Calculated properties

[harmonic transition-state theory on RPBE//rev-vdW-DF2] ZrF₂* → ZrF* + F* elementary reaction on Si-terminated ZrSi₂ ((021) facet, axes c < a < b): log10 of the forward rate constant in s⁻¹ (200 °C) = 5.6, log10 of the forward rate constant in s⁻¹ (300 °C) = 6.8, log10 of the forward rate constant in s⁻¹ (400 °C) = 7.7, log10 of the backward rate constant in s⁻¹ (300 °C, per site at unit coverages) = 8.8
[harmonic transition-state theory on r2SCAN+rVV10//rev-vdW-DF2] reaction Rh(hfac)(CO)2* → Rh(CO)2* + hfac* on Rh(211) precovered with 11.2 B per nm², 1.78 nm² cell, hfac: hexafluoroacetylacetonate (remark: the same calculation in rev-vdW-DF2 missed its lab check on clean surfaces' barriers; the surface itself rearranges; DFT didn't follow the whole path; the slab's lower magnetic state isn't used; may be too fast, as any rise to the separated fragments isn't counted): log10 of the forward rate constant in s⁻¹ (200 °C) = 4.3, log10 of the forward rate constant in s⁻¹ (300 °C) = 5.8, log10 of the forward rate constant in s⁻¹ (400 °C) = 7.0, log10 of the reaction probability per collision from the gas (300 °C) = 0.0
[harmonic transition-state theory on r2SCAN+rVV10//rev-vdW-DF2] the reaction SiH3N(CH3)2* → SiH2N(CH3)2* + H* on Si-terminated C54-TiSi2(111) precovered with 8.8 Br per nm², 1.36 nm² cell (remark: the same calculation in rev-vdW-DF2 missed its lab check on clean surfaces' barriers; the surface itself rearranges; an adsorbed state may be short-lived; it may split as it lands; the layer has a lower arrangement that the search missed; the search may have missed a lower arrangement of the layer; may include a further rebuilding of the surface; the layer is metastable; may be too fast, as any rise to the separated fragments isn't counted): log10 of the forward rate constant in s⁻¹ (200 °C) = -4.4, log10 of the forward rate constant in s⁻¹ (300 °C) = -1.6, log10 of the forward rate constant in s⁻¹ (400 °C) = 0.4
[harmonic transition-state theory on optB88-vdW//rev-vdW-DF2] H-transfer step from adsorbed CHNCH to the Pt(111) surface, CHNCH* → CHNC* + H* (remark: the same calculation in rev-vdW-DF2 missed its lab check on barriers): log10 of the forward rate constant in s⁻¹ (200 °C) = 4.0, log10 of the forward rate constant in s⁻¹ (300 °C) = 5.6, log10 of the forward rate constant in s⁻¹ (400 °C) = 6.8, log10 of the backward rate constant in s⁻¹ (300 °C, per site at unit coverages) = 6.9
[harmonic transition-state theory on optB88-vdW//rev-vdW-DF2] splitting of Al(CH₂CHCH₂)(CH₃)* into Al(CH₂CHCH₂)* and CH₃* on the Ni₂Al₃(10-11) surface with aluminum as the outermost layer (remark: the same calculation in rev-vdW-DF2 missed its lab check on barriers; the barrier may be too low, as DFT didn't follow the whole path): log10 of the forward rate constant in s⁻¹ (200 °C) = 5.7, log10 of the forward rate constant in s⁻¹ (300 °C) = 6.8, log10 of the forward rate constant in s⁻¹ (400 °C) = 7.6, log10 of the backward rate constant in s⁻¹ (300 °C, per site at unit coverages) = 4.5
[harmonic transition-state theory on r2SCAN+rVV10//rev-vdW-DF2] on-surface decomposition of Al(N(CH₃)₂)3I* to Al(N(CH₃)₂)3* and I* on D0₂₃ ZrAl₃(110) with Al termination (remark: the same calculation in rev-vdW-DF2 missed its lab check on barriers): log10 of the forward rate constant in s⁻¹ (200 °C) = 6.5, log10 of the forward rate constant in s⁻¹ (300 °C) = 7.6, log10 of the forward rate constant in s⁻¹ (400 °C) = 8.3, log10 of the backward rate constant in s⁻¹ (300 °C, per site at unit coverages) = 1.1
[harmonic transition-state theory on r2SCAN+rVV10//rev-vdW-DF2] the reaction MoO2Cl2* → MoOCl2* + O* on Si-terminated tetragonal MoSi2(112) precovered with 6.5 CH3 per nm², 1.24 nm² cell (remark: the same calculation in rev-vdW-DF2 missed its lab check on clean surfaces' barriers; the surface itself rearranges; the layer rearranges into a higher form than its reference, and a lower one may exist; it may split as it lands; the layer has a lower arrangement that the search missed; may include a further rebuilding of the surface; may be too fast, as any rise to the separated fragments isn't counted): log10 of the forward rate constant in s⁻¹ (200 °C) = 6.7, log10 of the forward rate constant in s⁻¹ (300 °C) = 7.8, log10 of the forward rate constant in s⁻¹ (400 °C) = 8.6
[harmonic transition-state theory on RPBE//rev-vdW-DF2] H abstraction from HCHO* forming HCO* and H* on Ru(0001) functionalized with 2.5 acac per nm², 1.59 nm² cell, acac: acetylacetonate: log10 of the forward rate constant in s⁻¹ (200 °C) = 10.2, log10 of the forward rate constant in s⁻¹ (300 °C) = 10.8, log10 of the forward rate constant in s⁻¹ (400 °C) = 11.2
[harmonic transition-state theory on rev-vdW-DF2] bond cleavage in CH₃CH₂I* yielding CH₂CH₂I* and H* on the (110) facet of Mo after preadsorption of 2.3 C5H4Et per nm², A = 1.75 nm² (remark: this method missed its lab check on clean surfaces' barriers; the path may rise further; only an estimate, as no saddle converged; may be too fast, as any rise to the separated fragments isn't counted; a reactant or product has no intact minimum; further bonds break past the saddle): log10 of the forward rate constant in s⁻¹ (200 °C) = 9.2, log10 of the forward rate constant in s⁻¹ (300 °C) = 9.6, log10 of the forward rate constant in s⁻¹ (400 °C) = 10.0
[harmonic transition-state theory on r2SCAN+rVV10//rev-vdW-DF2] Si₃H₈* → SiH₃SiH₂SiH₂* + H* on NbSi₂(10-12), Si-terminated, 7.8 CH₃O nm⁻² precoverage, A = 1.53 nm² (remark: the same calculation in rev-vdW-DF2 missed its lab check on clean surfaces' barriers; the surface itself rearranges; an adsorbed state may be short-lived; it may split as it lands; the barrier may be too high, as the path starts above the reactants' lowest state; the layer rearranges into a higher form than its reference, and a lower one may exist): log10 of the forward rate constant in s⁻¹ (200 °C) = -8.8, log10 of the forward rate constant in s⁻¹ (300 °C) = -5.4, log10 of the forward rate constant in s⁻¹ (400 °C) = -3.0
[harmonic transition-state theory on rev-vdW-DF2] the reaction SiH3N(CH3)2* → SiH2N(CH3)2* + H* on Si-terminated PtSi(011) (axes b < a < c) precovered with 15.8 Si per nm², 1.58 nm² cell (remark: this method missed its lab check on clean surfaces' barriers; the surface itself rearranges; the search may have missed a lower arrangement of the layer; may be too fast, as any rise to the separated fragments isn't counted): log10 of the forward rate constant in s⁻¹ (200 °C) = 5.5, log10 of the forward rate constant in s⁻¹ (300 °C) = 6.7, log10 of the forward rate constant in s⁻¹ (400 °C) = 7.6, log10 of the reaction probability per collision from the gas (300 °C) = -3.1
[harmonic transition-state theory on optB88-vdW//rev-vdW-DF2] reaction Al(C2H5)(hfac)* → Al(C2H5)* + hfac* on Al/Cu-terminated η2-CuAl(001) (axes b < c < a), hfac: hexafluoroacetylacetonate (remark: the same calculation in rev-vdW-DF2 missed its lab check on barriers; only an estimate, as no saddle converged; further bonds break past the saddle): log10 of the forward rate constant in s⁻¹ (200 °C) = -3.9, log10 of the forward rate constant in s⁻¹ (300 °C) = -0.7, log10 of the forward rate constant in s⁻¹ (400 °C) = 1.5, log10 of the backward rate constant in s⁻¹ (300 °C, per site at unit coverages) = 8.1
[harmonic transition-state theory on optB88-vdW//rev-vdW-DF2] elementary step W(CH₃)Br₄* + H* → WBr₄* + CH₄* on W(110) (remark: the same calculation in rev-vdW-DF2 missed its lab check on barriers; the barrier may be far too high, as the path may not begin at the reactant's lowest pose; the path's real top is probably higher; only an estimate, as no saddle converged): log10 of the forward rate constant in s⁻¹ (200 °C, per site at unit coverages) = 5.0, log10 of the forward rate constant in s⁻¹ (300 °C, per site at unit coverages) = 6.5, log10 of the forward rate constant in s⁻¹ (400 °C, per site at unit coverages) = 7.6, log10 of the backward rate constant in s⁻¹ (300 °C, per site at unit coverages) = 2.9
[harmonic transition-state theory on optB88-vdW//rev-vdW-DF2] cleavage of the Co–CH₃N(CH₃)CH₂CHN(CH₃)CH₃ bond in adsorbed Co(CH₃N(CH₃)CH₂CHN(CH₃)CH₃)Cl₂, yielding CoCl₂* + CH₃N(CH₃)CH₂CHN(CH₃)CH₃*, on Co/Si-terminated CoSi₂(110) (remark: the same calculation in rev-vdW-DF2 missed its lab check on barriers; the barrier may be too low, as DFT didn't follow the whole path): log10 of the forward rate constant in s⁻¹ (200 °C) = 8.9, log10 of the forward rate constant in s⁻¹ (300 °C) = 9.7, log10 of the forward rate constant in s⁻¹ (400 °C) = 10.3, log10 of the backward rate constant in s⁻¹ (300 °C, per site at unit coverages) = 2.7
[harmonic transition-state theory on rev-vdW-DF2] cleavage of CH₂CCHNH* into CH₂CCHN* and H* on the Al/Cu-terminated (101) surface of θ-phase CuAl₂ (remark: this method missed its lab check on barriers): log10 of the forward rate constant in s⁻¹ (200 °C) = -5.3, log10 of the forward rate constant in s⁻¹ (300 °C) = -2.1, log10 of the forward rate constant in s⁻¹ (400 °C) = 0.2
[harmonic transition-state theory on rev-vdW-DF2] breakdown of Al(C₂H₅)₃I already adsorbed on Al/Sc-terminated Al₃Sc(111) into Al(C₂H₅)₂I* and C₂H₅* (remark: this method missed its lab check on barriers; the barrier may be far too high, as the top wasn't joined to the reactant; no saddle, as the path falls straight to the products): log10 of the forward rate constant in s⁻¹ (200 °C) = 6.4, log10 of the forward rate constant in s⁻¹ (300 °C) = 7.3, log10 of the forward rate constant in s⁻¹ (400 °C) = 7.8
[harmonic transition-state theory on optB88-vdW//rev-vdW-DF2] reaction AlCl3* → AlCl2* + Cl* on Al-terminated RuAl(100) precovered with 1.9 tmm per nm², 1.07 nm² cell, tmm: trimethylenemethane (remark: the same calculation in rev-vdW-DF2 missed its lab check on clean surfaces' barriers; the saddle has no imaginary mode on a rigid slab; the saddle is mainly another motion than the bond's breaking; may be too fast, as any rise to the separated fragments isn't counted): log10 of the forward rate constant in s⁻¹ (200 °C) = 1.3, log10 of the forward rate constant in s⁻¹ (300 °C) = 3.2, log10 of the forward rate constant in s⁻¹ (400 °C) = 4.6, log10 of the reaction probability per collision from the gas (300 °C, if the layer doesn't block it) = 0.0
[harmonic transition-state theory on optB88-vdW//rev-vdW-DF2] splitting of surface-bound H₂O into surface-bound OH and one hydrogen adatom on iridium (211) precovered with methylcyclopentadienyl at an areal density of 1.6 nm⁻², A = 1.82 nm² (remark: the same calculation in rev-vdW-DF2 missed its lab check on clean surfaces' barriers): log10 of the forward rate constant in s⁻¹ (200 °C) = 8.1, log10 of the forward rate constant in s⁻¹ (300 °C) = 8.9, log10 of the forward rate constant in s⁻¹ (400 °C) = 9.5, log10 of the backward rate constant in s⁻¹ (300 °C, per site at unit coverages) = 2.4
[harmonic transition-state theory on r2SCAN+rVV10//rev-vdW-DF2] reaction Al(dmap)Cl* → AlCl* + dmap* on Al-terminated NiAl(100), dmap: 1-dimethylamino-2-propoxide (remark: the same calculation in rev-vdW-DF2 missed its lab check on barriers; DFT didn't follow the whole path): log10 of the forward rate constant in s⁻¹ (200 °C) = 3.4, log10 of the forward rate constant in s⁻¹ (300 °C) = 5.1, log10 of the forward rate constant in s⁻¹ (400 °C) = 6.3, log10 of the backward rate constant in s⁻¹ (300 °C, per site at unit coverages) = 3.4
[harmonic transition-state theory on r2SCAN+rVV10//rev-vdW-DF2] the reaction CH2CCC* → CHCCC* + H* on Sc/Si-terminated ScSi(010) (axes c < a < b) (remark: the same calculation in rev-vdW-DF2 missed its lab check on barriers): log10 of the forward rate constant in s⁻¹ (200 °C) = 2.3, log10 of the forward rate constant in s⁻¹ (300 °C) = 4.2, log10 of the forward rate constant in s⁻¹ (400 °C) = 5.5, log10 of the backward rate constant in s⁻¹ (300 °C, per site at unit coverages) = 6.5
[harmonic transition-state theory on optB88-vdW//rev-vdW-DF2] the reaction Hf(CH3)(NH2)Cp2* → Hf(NH2)Cp2* + CH3* on Hf/N-terminated HfN(100) (remark: the same calculation in rev-vdW-DF2 missed its lab check on barriers): log10 of the forward rate constant in s⁻¹ (200 °C) = 7.2, log10 of the forward rate constant in s⁻¹ (300 °C) = 8.2, log10 of the forward rate constant in s⁻¹ (400 °C) = 9.0, log10 of the backward rate constant in s⁻¹ (300 °C, per site at unit coverages) = 2.9
[harmonic transition-state theory on rev-vdW-DF2] the reaction CH2* → CH* + H* on Si-terminated HfSi(210) (axes b < c < a) (remark: this method missed its lab check on barriers): log10 of the forward rate constant in s⁻¹ (200 °C) = 3.9, log10 of the forward rate constant in s⁻¹ (300 °C) = 5.5, log10 of the forward rate constant in s⁻¹ (400 °C) = 6.6, log10 of the backward rate constant in s⁻¹ (300 °C, per site at unit coverages) = 6.9
[harmonic transition-state theory on r2SCAN+rVV10//rev-vdW-DF2] the reaction SiCl4* → SiCl3* + Cl* on Ni/Si-terminated NiSi(111) precovered with 1.9 (EtCp) per nm², 1.54 nm² cell (remark: the same calculation in rev-vdW-DF2 missed its lab check on clean surfaces' barriers; may be too fast, as any rise to the separated fragments isn't counted): log10 of the forward rate constant in s⁻¹ (200 °C) = 6.0, log10 of the forward rate constant in s⁻¹ (300 °C) = 7.1, log10 of the forward rate constant in s⁻¹ (400 °C) = 7.9, log10 of the reaction probability per collision from the gas (300 °C, if the layer doesn't block it) = -4.9
[harmonic transition-state theory on RPBE//rev-vdW-DF2] surface reaction Ta(NH₂)Br₅(ads) → Ta(HBr)(NH)Br₄(ads) on N-terminated ε-TaN(10-11) (remark: only an estimate, as no saddle converged): log10 of the forward rate constant in s⁻¹ (200 °C) = -1.5, log10 of the forward rate constant in s⁻¹ (300 °C) = 1.2, log10 of the forward rate constant in s⁻¹ (400 °C) = 3.1
[harmonic transition-state theory on r2SCAN+rVV10//rev-vdW-DF2] the reaction Co(CO)3(NO)* → Co(CO)2(NO)* + CO* on Co/Si-terminated CoSi(100) precovered with 4.3 I per nm², 1.17 nm² cell (remark: the same calculation in rev-vdW-DF2 missed its lab check on clean surfaces' barriers; the surface itself rearranges; an adsorbed state may be short-lived; the barrier may be far too high, as the top wasn't joined to the reactant; no saddle, as the path falls straight to the products; the slab's lower magnetic state isn't used; may be too fast, as any rise to the separated fragments isn't counted): log10 of the forward rate constant in s⁻¹ (200 °C) = 4.3, log10 of the forward rate constant in s⁻¹ (300 °C) = 5.7, log10 of the forward rate constant in s⁻¹ (400 °C) = 6.7
[harmonic transition-state theory on optB88-vdW//rev-vdW-DF2] splitting of Mo(CO)₆* into Mo(CO)₅* and CO* on the Mo₅Si₃(110) surface with silicon as the outermost layer (remark: the same calculation in rev-vdW-DF2 missed its lab check on barriers): log10 of the forward rate constant in s⁻¹ (200 °C) = 6.1, log10 of the forward rate constant in s⁻¹ (300 °C) = 7.1, log10 of the forward rate constant in s⁻¹ (400 °C) = 7.8, log10 of the reaction probability per collision from the gas (300 °C) = -5.3
[harmonic transition-state theory on rev-vdW-DF2] Al(CH₃)₂Cl* dissociation into Al(CH₃)₂* and Cl* on Al-terminated Al₃Ta(110) with 17.9 preadsorbed Ta atoms per nm², A = 1.4 nm² (remark: this method missed its lab check on clean surfaces' barriers; a bond is so stretched that an adsorbate may be little more than its pieces; an adsorbed state may be short-lived; it may split as it lands; no saddle was found on the path; may be too fast, as any rise to the separated fragments isn't counted): log10 of the forward rate constant in s⁻¹ (200 °C) = 10.8, log10 of the forward rate constant in s⁻¹ (300 °C) = 11.3, log10 of the forward rate constant in s⁻¹ (400 °C) = 11.7
[harmonic transition-state theory on r2SCAN+rVV10//rev-vdW-DF2] CH₂CHCH₂* → CH₂CHCH* + H* on Al-precovered Al/Ir-terminated IrAl(110) (3.9 Al/nm²), A = 1.02 nm² (remark: the same calculation in rev-vdW-DF2 missed its lab check on clean surfaces' barriers; the barrier may be too high, as the path starts above the reactants' lowest state): log10 of the forward rate constant in s⁻¹ (200 °C) = 2.0, log10 of the forward rate constant in s⁻¹ (300 °C) = 3.8, log10 of the forward rate constant in s⁻¹ (400 °C) = 5.1, log10 of the backward rate constant in s⁻¹ (300 °C, per site at unit coverages) = 0.4
[harmonic transition-state theory on rev-vdW-DF2] reaction Ti(N(CH3)2)3(Cp)* → Ti(cyclo[CCHCHCHCH])(N(CH3)2)3* + H* on N/Ti-terminated TiN(100) (remark: this method missed its lab check on barriers): log10 of the forward rate constant in s⁻¹ (200 °C) = 5.8, log10 of the forward rate constant in s⁻¹ (300 °C) = 7.2, log10 of the forward rate constant in s⁻¹ (400 °C) = 8.2